Simulation summary

According to hybrid DFT (HSE06), ZnBe3Te4 (P-43m, #215) has a theoretical smallest direct band-gap energy Eg,dir of 2.71 eV.